Calculated properties

Ti₃In₂TeO₁₂ [C2, #5] / r2SCAN / shear modulus μ 83 GPa / Young's modulus (Y) 215 GPa
xenotime-type scandium arsenate / PBE / shear modulus μ 67.1 GPa / Young's modulus (Y) 173 GPa
potassium hexafluororuthenate(V) [R3̄m, #166] / r2SCAN / shear modulus μ 10 GPa / Young's modulus (Y) 26 GPa
VO [Pm-3m] / r2SCAN / shear modulus μ 157 GPa / Young's modulus (Y) 388 GPa